Computed values

RaPbF6 in R-3, temperature: 300 by Boltzmann equation in the hybrid HSE06 → HSE06 lattice thermal conductivity κ$_{lat}$ at room temperature, averaged over x, y and z 0.98 W m-1 K-1, lattice thermal conductivity along the least conductive direction at room temperature (BTE, HSE06) 0.93 W m-1 K-1, ratio of κ$_L$ along the most conductive direction to that along the least conductive at room temperature (Boltzmann transport, HSE06) 1.17, average phonon broadening relative to mode frequency at room temperature from the BTE with the HSE06 hybrid functional 7.66 %, fractional contribution of the wave-like channel to κ$_{ph}$ at room temperature (BTE, HSE06 force constants) 26.56 %
copper beryllium oxide (CuBe$_2$O$_3$) in P4$_2$/mmc, temperature: 300 by Boltzmann equation in the hybrid HSE06 (remark: without scattering by spins) → HSE06 lattice thermal conductivity κ$_{lat}$ at room temperature, averaged over x, y and z 76.7 W m-1 K-1, lattice thermal conductivity along the least conductive direction at room temperature (BTE, HSE06) 34.00 W m-1 K-1, ratio of κ$_L$ along the most conductive direction to that along the least conductive at room temperature (Boltzmann transport, HSE06) 2.88
Sn$_2$GeRuS$_4$ in Cmc2$_1$, temperature: 300 by Boltzmann equation in the hybrid HSE06 → HSE06 lattice thermal conductivity κ$_{lat}$ at room temperature, averaged over x, y and z 4.3 W m-1 K-1, lattice thermal conductivity along the least conductive direction at room temperature (BTE, HSE06) 3.75 W m-1 K-1, ratio of κ$_L$ along the most conductive direction to that along the least conductive at room temperature (Boltzmann transport, HSE06) 1.24, average phonon broadening relative to mode frequency at room temperature from the BTE with the HSE06 hybrid functional 1.50 %, fractional contribution of the wave-like channel to κ$_{ph}$ at room temperature (BTE, HSE06 force constants) 3.00 %
Lu$_2$IBr$_5$ in F222, temperature: 300 by Boltzmann equation in the hybrid HSE06 → HSE06 lattice thermal conductivity κ$_{lat}$ at room temperature, averaged over x, y and z 0.56 W m-1 K-1, lattice thermal conductivity along the least conductive direction at room temperature (BTE, HSE06) 0.55 W m-1 K-1, ratio of κ$_L$ along the most conductive direction to that along the least conductive at room temperature (Boltzmann transport, HSE06) 1.04, average phonon broadening relative to mode frequency at room temperature from the BTE with the HSE06 hybrid functional 3.23 %, fractional contribution of the wave-like channel to κ$_{ph}$ at room temperature (BTE, HSE06 force constants) 15.06 %
SnGeO4 in P21/c, temperature: 300 by Boltzmann equation in the hybrid HSE06 → HSE06 lattice thermal conductivity κ$_{lat}$ at room temperature, averaged over x, y and z 20.7 W m-1 K-1, lattice thermal conductivity along the least conductive direction at room temperature (BTE, HSE06) 17.24 W m-1 K-1, ratio of κ$_L$ along the most conductive direction to that along the least conductive at room temperature (Boltzmann transport, HSE06) 1.57, average phonon broadening relative to mode frequency at room temperature from the BTE with the HSE06 hybrid functional 1.14 %, fractional contribution of the wave-like channel to κ$_{ph}$ at room temperature (BTE, HSE06 force constants) 1.73 %
Be2GeSiN4 in Pc, temperature: 300 by Boltzmann equation in the hybrid HSE06 → HSE06 lattice thermal conductivity κ$_{lat}$ at room temperature, averaged over x, y and z 79.9 W m-1 K-1, lattice thermal conductivity along the least conductive direction at room temperature (BTE, HSE06) 77.99 W m-1 K-1, ratio of κ$_L$ along the most conductive direction to that along the least conductive at room temperature (Boltzmann transport, HSE06) 1.07, average phonon broadening relative to mode frequency at room temperature from the BTE with the HSE06 hybrid functional 0.19 %, fractional contribution of the wave-like channel to κ$_{ph}$ at room temperature (BTE, HSE06 force constants) 0.17 %
wurtzite boron nitride, temperature: 300 by Boltzmann equation in the hybrid HSE06 → HSE06 lattice thermal conductivity κ$_{lat}$ at room temperature, averaged over x, y and z 771.0 W m-1 K-1, lattice thermal conductivity along the least conductive direction at room temperature (BTE, HSE06) 726.50 W m-1 K-1, ratio of κ$_L$ along the most conductive direction to that along the least conductive at room temperature (Boltzmann transport, HSE06) 1.09, average phonon broadening relative to mode frequency at room temperature from the BTE with the HSE06 hybrid functional 0.04 %, fractional contribution of the wave-like channel to κ$_{ph}$ at room temperature (BTE, HSE06 force constants) 0.02 % [measured: BN (zincblende, F-43m): thermal conductivity 7.4 W/(cm K)]
iron aluminum silicide (Fe$_3$Al$_2$Si$_3$) in P$\bar{1}$, temperature: 300 by Boltzmann equation in the hybrid HSE06 → HSE06 lattice thermal conductivity κ$_{lat}$ at room temperature, averaged over x, y and z 13.83 W m-1 K-1, lattice thermal conductivity along the least conductive direction at room temperature (BTE, HSE06) 12.03 W m-1 K-1, ratio of κ$_L$ along the most conductive direction to that along the least conductive at room temperature (Boltzmann transport, HSE06) 1.27, mode-averaged phonon linewidth normalized by frequency at room temperature with the HSE06 hybrid functional 0.6 %, fractional contribution of the wave-like channel to κ$_{ph}$ at room temperature (BTE, HSE06 force constants) 2.91 %
indium gallium nitride (InGa$_5$N$_6$) in P31m, temperature: 300 by Boltzmann equation in the hybrid HSE06 → HSE06 lattice thermal conductivity κ$_{lat}$ at room temperature, averaged over x, y and z 94.3 W m-1 K-1, lattice thermal conductivity along the least conductive direction at room temperature (BTE, HSE06) 92.45 W m-1 K-1, ratio of κ$_L$ along the most conductive direction to that along the least conductive at room temperature (Boltzmann transport, HSE06) 1.06, average phonon broadening relative to mode frequency at room temperature from the BTE with the HSE06 hybrid functional 0.24 %, fractional contribution of the wave-like channel to κ$_{ph}$ at room temperature (BTE, HSE06 force constants) 0.37 %
Cd$_2$PI in I$\bar{4}$2d, temperature: 300 by Boltzmann equation in the hybrid HSE06 → HSE06 lattice thermal conductivity κ$_{lat}$ at room temperature, averaged over x, y and z 0.56 W m-1 K-1, lattice thermal conductivity along the least conductive direction at room temperature (BTE, HSE06) 0.52 W m-1 K-1, ratio of κ$_L$ along the most conductive direction to that along the least conductive at room temperature (Boltzmann transport, HSE06) 1.19, average phonon broadening relative to mode frequency at room temperature from the BTE with the HSE06 hybrid functional 7.01 %, fractional contribution of the wave-like channel to κ$_{ph}$ at room temperature (BTE, HSE06 force constants) 23.62 %
AlZnLaP$_2$O in R3m, temperature: 300 by Boltzmann equation in the hybrid HSE06 → HSE06 lattice thermal conductivity κ$_{lat}$ at room temperature, averaged over x, y and z 10.2 W m-1 K-1, lattice thermal conductivity along the least conductive direction at room temperature (BTE, HSE06) 7.56 W m-1 K-1, ratio of κ$_L$ along the most conductive direction to that along the least conductive at room temperature (Boltzmann transport, HSE06) 1.52, average phonon broadening relative to mode frequency at room temperature from the BTE with the HSE06 hybrid functional 1.34 %, fractional contribution of the wave-like channel to κ$_{ph}$ at room temperature (BTE, HSE06 force constants) 0.84 %
ZnO (zinc oxide) in F$\bar{4}$3m, temperature: 300 by Boltzmann equation in the hybrid HSE06 → HSE06 lattice thermal conductivity κ$_{lat}$ at room temperature, averaged over x, y and z 59.6 W m-1 K-1, lattice thermal conductivity along the least conductive direction at room temperature (BTE, HSE06) 59.62 W m-1 K-1, ratio of κ$_L$ along the most conductive direction to that along the least conductive at room temperature (Boltzmann transport, HSE06) 1.00, average phonon broadening relative to mode frequency at room temperature from the BTE with the HSE06 hybrid functional 0.82 %, fractional contribution of the wave-like channel to κ$_{ph}$ at room temperature (BTE, HSE06 force constants) 0.66 % [measured: ZnO (P63mc): thermal conductivity 0.6 W/(cm K)]
ScNiAs in F-43m, temperature: 300 by Boltzmann equation in the hybrid HSE06 → HSE06 lattice thermal conductivity κ$_{lat}$ at room temperature, averaged over x, y and z 17.2 W m-1 K-1, lattice thermal conductivity along the least conductive direction at room temperature (BTE, HSE06) 17.21 W m-1 K-1, ratio of κ$_L$ along the most conductive direction to that along the least conductive at room temperature (Boltzmann transport, HSE06) 1.00, average phonon broadening relative to mode frequency at room temperature from the BTE with the HSE06 hybrid functional 0.43 %, fractional contribution of the wave-like channel to κ$_{ph}$ at room temperature (BTE, HSE06 force constants) 0.37 %
AlGeO3 in P-31m, temperature: 300 by Boltzmann equation in the hybrid HSE06 → HSE06 lattice thermal conductivity κ$_{lat}$ at room temperature, averaged over x, y and z 44.6 W m-1 K-1, lattice thermal conductivity along the least conductive direction at room temperature (BTE, HSE06) 33.10 W m-1 K-1, ratio of κ$_L$ along the most conductive direction to that along the least conductive at room temperature (Boltzmann transport, HSE06) 1.52, average phonon broadening relative to mode frequency at room temperature from the BTE with the HSE06 hybrid functional 0.59 %, fractional contribution of the wave-like channel to κ$_{ph}$ at room temperature (BTE, HSE06 force constants) 1.17 %
MgZnS2 in I-42d, temperature: 300 by Boltzmann equation in the hybrid HSE06 → HSE06 lattice thermal conductivity κ$_{lat}$ at room temperature, averaged over x, y and z 14.8 W m-1 K-1, lattice thermal conductivity along the least conductive direction at room temperature (BTE, HSE06) 14.41 W m-1 K-1, ratio of κ$_L$ along the most conductive direction to that along the least conductive at room temperature (Boltzmann transport, HSE06) 1.08, average phonon broadening relative to mode frequency at room temperature from the BTE with the HSE06 hybrid functional 0.97 %, fractional contribution of the wave-like channel to κ$_{ph}$ at room temperature (BTE, HSE06 force constants) 1.34 %
magnesium iridium sulfide (MgIr$_2$S$_4$) in Fd$\bar{3}$m, temperature: 300 by Boltzmann equation in the hybrid HSE06 → HSE06 lattice thermal conductivity κ$_{lat}$ at room temperature, averaged over x, y and z 33.6 W m-1 K-1, lattice thermal conductivity along the least conductive direction at room temperature (BTE, HSE06) 33.63 W m-1 K-1, ratio of κ$_L$ along the most conductive direction to that along the least conductive at room temperature (Boltzmann transport, HSE06) 1.00, average phonon broadening relative to mode frequency at room temperature from the BTE with the HSE06 hybrid functional 0.38 %, fractional contribution of the wave-like channel to κ$_{ph}$ at room temperature (BTE, HSE06 force constants) 0.71 %
CaB4O7 in Pmn21, temperature: 300 by Boltzmann equation in the hybrid HSE06 → HSE06 lattice thermal conductivity κ$_{lat}$ at room temperature, averaged over x, y and z 8.5 W m-1 K-1, lattice thermal conductivity along the least conductive direction at room temperature (BTE, HSE06) 5.82 W m-1 K-1, ratio of κ$_L$ along the most conductive direction to that along the least conductive at room temperature (Boltzmann transport, HSE06) 1.70, average phonon broadening relative to mode frequency at room temperature from the BTE with the HSE06 hybrid functional 1.10 %, fractional contribution of the wave-like channel to κ$_{ph}$ at room temperature (BTE, HSE06 force constants) 6.00 %
Ir$_2$S$_3$ (iridium(III) sulfide) in Pbcn, temperature: 300 by Boltzmann equation in the hybrid HSE06 → HSE06 lattice thermal conductivity κ$_{lat}$ at room temperature, averaged over x, y and z 40.7 W m-1 K-1, lattice thermal conductivity along the least conductive direction at room temperature (BTE, HSE06) 32.79 W m-1 K-1, ratio of κ$_L$ along the most conductive direction to that along the least conductive at room temperature (Boltzmann transport, HSE06) 1.41, average phonon broadening relative to mode frequency at room temperature from the BTE with the HSE06 hybrid functional 0.21 %, fractional contribution of the wave-like channel to κ$_{ph}$ at room temperature (BTE, HSE06 force constants) 0.28 %
Al$_3$Ga$_4$Ge$_{14}$P$_7$ in Pmm2, temperature: 300 by Boltzmann equation in the hybrid HSE06 → HSE06 lattice thermal conductivity κ$_{lat}$ at room temperature, averaged over x, y and z 26.1 W m-1 K-1, lattice thermal conductivity along the least conductive direction at room temperature (BTE, HSE06) 19.98 W m-1 K-1, ratio of κ$_L$ along the most conductive direction to that along the least conductive at room temperature (Boltzmann transport, HSE06) 1.68, average phonon broadening relative to mode frequency at room temperature from the BTE with the HSE06 hybrid functional 0.48 %, fractional contribution of the wave-like channel to κ$_{ph}$ at room temperature (BTE, HSE06 force constants) 1.02 %